Computed values

When PuNp2Tl3Se6 (space group C2/m) is calculated with HSE, the calculated band gap is 1.79 eV.
We ran r2SCAN+rVV10 on Rb2CuFeSe4 (space group Fddd) and found that its calculated band gap is 0.00 eV.
When ScGaCr2O6 (space group R3) is calculated with HSE, the calculated band gap is 4.33 eV.
We ran HSE on FeMnI6 (space group C2/m) and found that its calculated band gap is 0.00 eV.
We ran HSE on C10H26Cl2N6NiO8 (space group P-1) and found that its calculated band gap is 4.54 eV.
When CsNa2BSe3 (space group Pmmn) is calculated with HSE, the calculated band gap is 2.87 eV.
We ran HSE on Ti4Sr3RaO12 (space group P4/mmm) and found that its calculated band gap is 3.27 eV.
We ran r²SCAN on LiCsN2H4S2O6 (space group P-1) and found that its calculated band gap is 6.18 eV.
When ScMg14In (space group P4/mmm) is calculated with r²SCAN, the calculated band gap is 0.00 eV.
We ran r2SCAN+rVV10 on Pu2BiRb3Se6 (space group C2/m) and found that its calculated band gap is 0.89 eV.
We ran HSE on ZnSeO3 (zinc selenite) (space group P2_1/c) and found that its calculated band gap is 5.31 eV.
We ran HSE on MgTbTlBr6 (space group P-31c) (remark: 4f levels left out) and found that its calculated band gap is 4.47 eV.
When Zn2Rh4ZrMg (space group P4/mmm) is calculated with r²SCAN, the calculated band gap is 0.00 eV.
When HfMgP2 (space group R-3m) is calculated with HSE, the calculated band gap is 0.00 eV.
When Pd6Ca2P3 (space group P-62m) is calculated with r²SCAN, the calculated band gap is 0.00 eV.
When AuRhTi (space group Imm2) is calculated with r²SCAN, the calculated band gap is 0.00 eV.
When PdZr3Sb7 (space group Pnma) is calculated with r²SCAN, the calculated band gap is 0.00 eV.
When MoP4O12 (space group P-1) is calculated with r2SCAN+U, the calculated band gap is 1.80 eV.
We ran HSE on FeCr(PO4)2 (space group P21/m) and found that its calculated band gap is 3.43 eV.
We ran HSE on C11H11N3O6S (space group Cc) and found that its calculated band gap is 2.84 eV.
When RuPtCa2O6 (space group C2/m) is calculated with HSE, the calculated band gap is 1.29 eV.
When UBi2Na3Se6 (space group C2/m) is calculated with HSE, the calculated band gap is 1.28 eV.
When SrCaRh4 (space group F-43m) is calculated with HSE, the calculated band gap is 0.00 eV.
When SnMnZnO4 (space group P4_122) is calculated with HSE, the calculated band gap is 1.89 eV.